Simulation summary

crystal, space group, case, functional, remark, result
gaseous Si(OSiH3), -, name: (siloxo)silicon, binary-encounter-Bethe (BEB) theory on Hartree-Fock orbitals with an ωB97M-V threshold, not checked against measurements, maximum total electron ionization cross section σ_max 9.08 Å²; electron energy at the ionization cross section maximum 62 eV
Zr-doped BaTiO3 perovskite (3 Zr replacing Ti per 8 f.u.), -, "one quasi-random cell, stress-free, space group Cm, pseudocubic axes a ≤ b ≤ c, single domain at 0 K and fixed strain", r2SCAN+rVV10 with PBEsol's Born charges and ε∞, "this method missed its lab check; the cell is polar, so this may be a frozen ferroelectric's response", "ΔD/(ε_0 ΔE) along a between E = ±1 MV/cm 50.6; field-induced polarization along a at 1 MV/cm (stiffer sense) 4.30 μC cm⁻²; energy-storage density W at E = 1 MV/cm (E ∥ a, stiffer sense) 2.11 J/cm³; polarization change ΔP along a under 1 MV/cm applied in the dielectrically softer sense 4.49 μC cm⁻²; stored energy density at 1 MV/cm along a (softer field polarity) 2.23 J/cm³"
TiSi2, Fddd, "C54 structure, axes b < a < c, in uniaxial strain normal to (001), lateral lattice held", RPBE, -, true stress in tension at 1.2% strain 4.48 GPa; true stress in tension at 3% strain 10.2 GPa; true stress in tension at 6% strain 17.3 GPa; true stress in tension at 9% strain 22.3 GPa
the gas-phase dissociative electron attachment e⁻ + PMe2(NHMe) → PMe2⁻ + NHMe, -, -, ωB97M-V//ωB97X-D3(BJ), not checked against measurements, 0 K thermochemical threshold energy 2.64 eV
Ga adatom on a freestanding GaS monolayer, -, -, r2SCAN+rVV10 + SOC, such values missed their lab check, (0/1+) level relative to the valence band maximum 2.14 eV; (0/1+) level's depth below the conduction band minimum 0.67 eV; ε(+1/0) − E_vac -4.35 eV; (1-/0) level relative to the valence band maximum 2.37 eV; (1-/0) level's depth below the conduction band minimum 0.43 eV; ε(0/-1) − E_vac -4.12 eV
HfO2, Pca21, "interstitial Ti, in the lowest form on its migration path", HSE06, depends on the cell's size; the supercell may bias an open shell's anisotropy; not checked against measurements, "minimum principal component of the elastic dipole tensor, charge state +2, Fermi level at the valence band maximum (positive for expansion) 19.2 eV; intermediate principal value of the force dipole tensor (elastic dipole, positive for dilation of the crystal) in the +2 charge state, E_F at the valence band top 20.9 eV; highest principal component of the elastic dipole tensor, P_max (charge state +2, Fermi level at the valence band maximum, positive for expansion of the host) 34.1 eV"
the reaction CHC* → C2* + H* on Ru(10-11), -, -, harmonic transition-state theory on RPBE//rev-vdW-DF2, -, "decadic logarithm of the forward rate coefficient in s⁻¹ at 200 °C -1.0; decadic logarithm of the forward rate coefficient in s⁻¹ at 300 °C 1.5; decadic logarithm of the forward rate coefficient in s⁻¹ at 400 °C 3.3; log10 k_b (s⁻¹ per site, unit coverages) at 300 °C 4.9"
4H-carborundum, -, "hydrogen-oxygen pair (H_i–O_C), 4H polytype, -1 charge state, C1 symmetry", RPBE at r2SCAN's lattice, -, average distance between the defect H atom and 2 neighboring Si atoms 1.645 Å; smallest bond length r(O–Si) at the defect centre 1.650 Å
an isolated pair of neutral La and Bi atoms, -, "lowest electronic state found, head-on collision, by centre-of-mass energy", scalar-relativistic PBE0, not checked against measurements, closest-approach distance at 300 eV 1.065 Å; closest-approach distance at 1000 eV 0.795 Å; closest-approach distance at 3000 eV 0.584 Å
AlH3I* → AlH3* + I* on the Al-terminated θ-CuAl2(001) surface, -, -, harmonic transition-state theory on RPBE//rev-vdW-DF2, -, "decadic logarithm of the forward rate coefficient in s⁻¹ at 200 °C 10.6; decadic logarithm of the forward rate coefficient in s⁻¹ at 300 °C 11.0; decadic logarithm of the forward rate coefficient in s⁻¹ at 400 °C 11.3; log10 k_b (s⁻¹ per site, unit coverages) at 300 °C 11.7"
gaseous InMe2(NH2), -, name: amidodimethylindium, ωB97X-D3(BJ), -, In–C interatomic distance (central atom to ligand) 2.143 Å; indium–nitrogen distance 2.019 Å; C-In-C bond angle 130 degrees; carbon–indium–nitrogen angle 115 degrees
clean W(110) surface, -, "reaction SiMe(NMe2)3 → SiMe(NMe2)2* + NMe2* (SiMe(NMe2)3 = tris(dimethylamino)(methyl)silane), cell footprint 1.13 nm², gas pressure set to 10 Pa", transition-state theory on r2SCAN+rVV10, this method missed its lab check on sticking probabilities, "log10 of the site-normalized net reaction rate in s⁻¹ at 150 °C, with competing channels neglected 4.3; log10 of the site-normalized net reaction rate in s⁻¹ at 250 °C, with competing channels neglected 4.2; log10 of the site-normalized net reaction rate in s⁻¹ at 350 °C, with competing channels neglected 4.2; log10 of the site-normalized net reaction rate in s⁻¹ at 450 °C, with competing channels neglected 4.2"
cyclo[CH2CHCHCHCHCH]* → C6H6* + H* on Co(0001), -, -, rev-vdW-DF2, this method missed its lab check, activation barrier relative to the adsorbed reactant 0.39 eV
polar orthorhombic (Pca21) Hf0.5Zr0.5O2 with Ge on 3.12% of the cation sites and uncompensated vacancies on 1.56% of the O sites, -, "stress-free, one quasi-random Zr16Hf15GeO63 cell, single domain, axis 1 the long one and 3 along the polarization as counted from fluorite", r2SCAN+rVV10, not checked against measurements, elastic constant C44 89 GPa; elastic constant C55 87 GPa; elastic constant C66 121 GPa
gas-phase GeCl3(NiPr2) fragmenting into GeCl2(NiPr2) and atomic chlorine, -, -, r2SCAN-D4//ωB97X-D3(BJ), not checked against measurements, bond dissociation energy at 0 K 3.63 eV
"As-doped Si (Fd-3m, 3.12 at.% substitutional As, 1.5×10²¹ cm⁻³)", -, "regularly spaced neutral dopants, constrained to the pristine r2SCAN cell, no SO coupling", TASK on r2SCAN geometries, the same calculation in HSE06 missed its lab check, Fermi level relative to the valence band maximum 1.363 eV; electron optical mass 0.364 m_e; unscreened plasma frequency 2.42 eV
amorphous In-Ga oxide (In:Ga = 1:1), -, "O atom (bonded to 4 In; 3.67 Å from the defect) at interstitial H (charge +1; as a hydroxyl; nearest metals In at 2.7 Å, In at 2.7 Å, In at 2.9 Å, Ga at 2.9 Å and In at 3.0 Å)", LAK on r2SCAN geometries, such values missed their lab check; a learned potential made the glass, C_Q (e²qQ/h) of ¹⁷O -1.72 MHz
isolated slab with 8 metal-atom layers built from bulk P42/nmc Hf0.5Zr0.5O2 in the (112) orientation, -, "indexed using lattice parameters 3.6, 3.6 and 5.2 Å, alternating planes of hafnium and zirconium, uptake of 3 H2O per 37 Å² cell on each face", PBEsol on r2SCAN+rVV10 geometries, the same calculation in r2SCAN+rVV10 missed its lab check; it may have no barrier to the lower form; only metastable, "surface formation energy (mean of both faces, relative to the crystal and free H2O at 0 K) -0.33 J m⁻²"
amorphous TiO2 surface bearing 4.1 OH groups per nm², -, "reaction O-H* + HfCp2Me2 → O-Hf(C5H5)2Me* + CH4 (HfCp2Me2 = bis(cyclopentadienyl)dimethylhafnium), cell footprint 1.46 nm², gas pressure set to 10 Pa", transition-state theory on r2SCAN+rVV10, not checked against measurements; one patch of a glass that a learned potential made, Arrhenius activation energy for desorption of the gaseous product at 250 °C 0.16 eV; log10 of the frequency factor for desorption of the gaseous product in s⁻¹ at 250 °C 13.0; decadic logarithm of the rate constant for release of the gaseous product from the surface in s⁻¹ at 250 °C 11.4
a-In–Ga–Zn–O with cation ratio In:Ga:Zn = 1:1:2, -, "O atom (bonded to 1 In, 1 Ga and 1 Zn; 3.59 Å from the defect) at an O vacancy (charge 0; the missing O was bonded to 1 In and 2 Zn; nearest metals In at 1.8 Å, Zn at 1.8 Å, Zn at 2.2 Å, Zn at 2.8 Å and In at 3.4 Å)", r2SCAN, not checked against measurements; a learned potential made the glass; with the core hole its sign may differ, "ΔE_B(O 1s, initial state) with respect to the pristine-film O average 0.23 eV; ΔE_B(O 1s, initial state) with respect to the same site in the defect-free cell -0.13 eV"
reaction chd* → cyclo[CH2CHCHCHCHCH]* + H* on Al-terminated RuAl(100), -, "chd: 1,3-cyclohexadiene", r2SCAN+rVV10//rev-vdW-DF2, the same calculation in rev-vdW-DF2 missed its lab check; the program warned about an electronic state, activation barrier relative to the adsorbed reactant 1.20 eV; transition-state energy relative to the gas-phase reactant -0.48 eV
amorphous SiO2 surface bearing 4.1 OH groups per nm², -, "reaction O-H* + Si(OH)(OtBu)3 → O-Si(OH)(OtBu)2* + tBuOH (Si(OH)(OtBu)3 = tris(tert-butoxy)(hydroxy)silane), cell footprint 1.45 nm², gas pressure set to 10 Pa", transition-state theory on r2SCAN+rVV10, this method missed its lab check on sticking probabilities; one patch of a glass that a learned potential made; the slab has a lower form; with estimated vibrations, "log10 of the site-normalized net reaction rate in s⁻¹ at 150 °C, with competing channels neglected -4.8; log10 of the site-normalized net reaction rate in s⁻¹ at 250 °C, with competing channels neglected -3.4; log10 of the site-normalized net reaction rate in s⁻¹ at 350 °C, with competing channels neglected -3.5; log10 of the site-normalized net reaction rate in s⁻¹ at 450 °C, with competing channels neglected -3.7"
the gas-phase dissociative electron attachment e⁻ + Al(nPr)Cl2 → Al(nPr)Cl + Cl⁻, -, -, ωB97M-V//ωB97X-D3(BJ), not checked against measurements, 0 K thermochemical threshold energy 1.57 eV
amorphous InGaZnO4 with 6.9 OH per nm², -, "surface Ga atom (bonded to 3 O, and to O of the adsorbate; 1.0 Å below the adsorbate-free surface's top heavy atom) beside adsorbed atomic O, coverage 0.86 per nm²", r2SCAN ΔSCF on r2SCAN+rVV10 geometries, "its lab check passed, but had no case like this; one small patch, and a learned potential made the glass; the surface is metastable, as it has a lower form; its calibration, in a metal, may not carry over; a bond of the surface opens", "Ga 2p3/2 core-level binding energy (CLBE, from the surface's pre-adsorption vacuum level, aligned to one measured peak) 1122.14 eV"